[DFT-PBEsol] ZrTiCo₂Cu₂In₂ (space group P-4m2), under biaxial strain of +1.6% in the (110) plane: volume = 15 Å³/atom
[DFT-PBEsol] Zn₃WN₄ (space group I-42m) (remark: doubtful): mean electron mass = 0.64 m_e
[DFT-PBEsol] Ga₄Se₃S₅ (space group P1): bulk modulus = 25 GPa
[evGW0@r2SCAN] HfZrRh2As2 (space group R3m): computed band gap = 1.3 eV
[AM05] Al₅Si (space group P-62m): volume = 16 Å³/atom
[DFT-PBEsol] Pd₄Ag (space group R-3m): lattice constant a = 2.753 Å, lattice constant c = 34.09 Å, density = 11.88 g/cm³, mean distance to the nearest neighbour = 2.749 Å
[DFT-PBEsol] KAsF₄ (space group C2), under biaxial strain of +1.5% in the (001) plane: energy relative to the unstrained cell = 0.644 meV/atom, mean in-plane stress, positive in tension = 0.382 GPa
[optB88-vdW] Al₂SeSH₂ (space group P1) (remark: doubtful: the cell and its end members may not have kept one structure): energy of mixing from AlSeH and AlSH in the P1 structure = 2.986 meV/atom
[PBEsol+SOC] TaFeRu₂ (space group P4/mmm): net moment = 0.4 μB/atom
[HISS] NbTiC (space group P4/nmm): computed band gap = 0.0 eV
[r2SCAN+SOC] Hf₂ZrAgN (space group P4/mmm): energy of formation = -0.8 eV/atom
[optB88-vdW] Ir₆Zn₃Al₂Ga (space group Immm), under +3.6% shear between [001] and [010]: density of states within about 0.4 eV of the Fermi level = 0.293 states/eV per atom